DFT results

When Zr2Fe2Ni5 (C2/m, No. 12) is calculated with DFT-r2SCAN, the elastic constant (C11) is 305 GPa, the elastic constant (C12) is 124 GPa, the elastic constant (C13) is 90.5 GPa, the elastic constant (C22) is 288 GPa, the elastic constant (C23) is 121 GPa and the elastic constant (C33) is 318 GPa. We ran r2SCAN+rVV10 on K2LiInAs2 (Cmce, No. 64) and found that its elastic constant (C44) is 13.7 GPa, its elastic constant (C55) is 26.2 GPa and its elastic constant (C66) is 13.0 GPa. We ran DFT-r2SCAN on Mg3Nb2O8 (C2/m) and found that its elastic constant (C11) is 230 GPa, its elastic constant (C12) is 92.5 GPa, its elastic constant (C13) is 92.1 GPa, its elastic constant (C22) is 204 GPa, its elastic constant (C23) is 55.6 GPa and its elastic constant (C33) is 169 GPa. When TmPdAl (Pnma, No. 62) is calculated with DFT-r2SCAN, the elastic constant (C11) is 151 GPa, the elastic constant (C12) is 77.1 GPa, the elastic constant (C13) is 86.7 GPa, the elastic constant (C22) is 174 GPa, the elastic constant (C23) is 91.8 GPa and the elastic constant (C33) is 156 GPa. We ran DFT-r2SCAN on Ba2SrZn (P4/mmm) and found that its elastic constant (C11) is 32.1 GPa, its elastic constant (C12) is 5.3 GPa, its elastic constant (C13) is 8.5 GPa, its elastic constant (C33) is 22.5 GPa, its elastic constant (C44) is 9.0 GPa and its elastic constant (C66) is 8.2 GPa. We ran r2SCAN+rVV10 on K3AlAs2 (P-1, No. 2) and found that its elastic constant (C24) is -3.0 GPa, its elastic constant (C25) is 0.9 GPa, its elastic constant (C26) is 1.9 GPa, its elastic constant (C34) is 2.3 GPa, its elastic constant (C35) is 1.1 GPa and its elastic constant (C36) is 0.5 GPa. When LaWBO6 (P21) is calculated with DFT-r2SCAN, the elastic constant (C44) is 29.1 GPa, the elastic constant (C55) is 34.5 GPa, the elastic constant (C66) is 60.6 GPa, the elastic constant (C15) is -8.7 GPa, the elastic constant (C25) is -15.1 GPa and the elastic constant (C35) is 10.3 GPa. We ran r2SCAN+rVV10 on Y4SnPTe2 (P2/m, No. 10) and found that its elastic constant (C44) is 57.6 GPa, its elastic constant (C55) is 55.7 GPa, its elastic constant (C66) is 45.7 GPa, its elastic constant (C15) is -19.0 GPa, its elastic constant (C25) is 19.9 GPa and its elastic constant (C35) is 0.7 GPa. When BaCu4P2 (Cmmm) is calculated with DFT-r2SCAN, the elastic constant (C11) is 158 GPa, the elastic constant (C12) is 60.8 GPa, the elastic constant (C13) is 17.6 GPa, the elastic constant (C22) is 108 GPa, the elastic constant (C23) is 53.2 GPa and the elastic constant (C33) is 154 GPa. We ran r2SCAN+U on NbVF6 (P-1) and found that its elastic constant (C11) is 37.2 GPa, its elastic constant (C12) is -12.9 GPa, its elastic constant (C13) is 18.2 GPa, its elastic constant (C22) is 35.1 GPa, its elastic constant (C23) is 18.0 GPa and its elastic constant (C33) is 64.5 GPa. When Ti2RhPd (P4/mmm, No. 123) is calculated with DFT-r2SCAN, the elastic constant (C11) is 299 GPa, the elastic constant (C12) is 91.7 GPa, the elastic constant (C13) is 144 GPa, the elastic constant (C33) is 275 GPa, the elastic constant (C44) is 68.9 GPa and the elastic constant (C66) is 36.5 GPa. We ran DFT-r2SCAN on Pd4InBi (C2/m, No. 12) and found that its elastic constant (C11) is 179 GPa, its elastic constant (C12) is 116 GPa, its elastic constant (C13) is 114 GPa, its elastic constant (C22) is 127 GPa, its elastic constant (C23) is 123 GPa and its elastic constant (C33) is 143 GPa. When Ag4AuTe5 (I4/m, No. 87) is calculated with r2SCAN+rVV10, the elastic constant (C11) is 109 GPa, the elastic constant (C12) is 41.8 GPa, the elastic constant (C13) is 34.2 GPa, the elastic constant (C33) is 144 GPa, the elastic constant (C44) is 11.5 GPa and the elastic constant (C66) is 24.5 GPa. We ran DFT-r2SCAN on La2CuSbS6 (P21/c, No. 14) and found that its elastic constant (C44) is 41.3 GPa, its elastic constant (C55) is 28.1 GPa, its elastic constant (C66) is 20.4 GPa, its elastic constant (C15) is 5.3 GPa, its elastic constant (C25) is 3.9 GPa and its elastic constant (C35) is -0.4 GPa. When CaMg2Ga4 (C2/c, No. 15) is calculated with DFT-r2SCAN, the elastic constant (C44) is 26.3 GPa, the elastic constant (C55) is 35.4 GPa, the elastic constant (C66) is 25.3 GPa, the elastic constant (C15) is 4.3 GPa, the elastic constant (C25) is 2.1 GPa and the elastic constant (C35) is -1.9 GPa. When Ba2ZrRuO6 (Fm-3m, No. 225) is calculated with DFT-r2SCAN, the elastic constant (C11) is 321 GPa, the elastic constant (C12) is 99.8 GPa and the elastic constant (C44) is 80.4 GPa. We ran DFT-r2SCAN on La2O2(O2) (C2/m, No. 12) and found that its elastic constant (C46) is 11.3 GPa. We ran DFT-r2SCAN on CaGaAl (Pnma, No. 62) and found that its elastic constant (C11) is 108 GPa, its elastic constant (C12) is 18.5 GPa, its elastic constant (C13) is 34.2 GPa, its elastic constant (C22) is 105 GPa, its elastic constant (C23) is 52.0 GPa and its elastic constant (C33) is 88.8 GPa. When Fe5CoAl6 (P2/m) is calculated with DFT-r2SCAN, the elastic constant (C44) is 129 GPa, the elastic constant (C55) is 49.1 GPa, the elastic constant (C66) is 134 GPa, the elastic constant (C15) is -31.2 GPa, the elastic constant (C25) is -2.8 GPa and the elastic constant (C35) is -21.8 GPa. We ran r2SCAN+rVV10 on Ag3InAl2Se6 (I-4, No. 82) and found that its elastic constant (C16) is 0.7 GPa. When BiCu3Se4 (Pmn21, No. 31) is calculated with DFT-r2SCAN, the elastic constant (C44) is 11.0 GPa, the elastic constant (C55) is 11.5 GPa and the elastic constant (C66) is 14.3 GPa. When CaLaMnNbO6 (Pc, No. 7) is calculated with r2SCAN+U, the elastic constant (C46) is 0.8 GPa. When CdV2(P2O7)2 (P-1, No. 2) is calculated with r2SCAN+U, the elastic constant (C11) is 162 GPa, the elastic constant (C12) is 62.4 GPa, the elastic constant (C13) is 59.5 GPa, the elastic constant (C22) is 192 GPa, the elastic constant (C23) is 67.6 GPa and the elastic constant (C33) is 127 GPa. When KPb2(CO3)2F (P63/mmc, No. 194) is calculated with r2SCAN+rVV10, the elastic constant (C11) is 118 GPa, the elastic constant (C12) is 72.9 GPa, the elastic constant (C13) is 27.8 GPa, the elastic constant (C33) is 76.6 GPa and the elastic constant (C44) is 19.9 GPa.